Simulation summary

- tetragonal STO: PBEsol+U+D3(BJ)-ATM static dielectric constant 86.6 [expt.: static permittivity 20000 (tetragonal perovskite, 4 K, low-temperature saturation value, quantum paraelectric)]
- Cs₃SbS₃ (space group No. 160): r2SCAN+D4 static dielectric constant 8.2
- GaAl₄As₅ (space group No. 119): DFT-PBEsol static dielectric constant 12.3
- K₂ScSbTe₃S (space group No. 6), +2.4% uniaxial strain along [001]: DFT-r2SCAN static dielectric constant 21.0
- α-V2O5 (space group Pmmn): DFT-PBEsol static dielectric constant 17.3 [expt.: static permittivity 13.8]
- SrCa3O4 (space group Pm-3m): r2SCAN+D3(BJ)-ATM static dielectric constant 17.6
- NaSrLaBr₆ (space group No. 143): DFT-r2SCAN static dielectric constant 10.0
- rubidium hydrosulfide (space group No. 11): r2SCAN+D3(BJ)-ATM static dielectric constant 5.6
- KYIn₂I₆ (space group No. 146): DFT-PBEsol static dielectric constant 10.5
- SrCoO₆Br (space group No. 149), +1% uniaxial strain along [0001]: DFT-PBEsol (remark: doubtful) static dielectric constant 13.3
- La3O4At (space group P4/mmm): r2SCAN+D3(BJ)-ATM static dielectric constant 16.7
- LiKMoO₄ (space group No. 82): DFT-r2SCAN static dielectric constant 4.9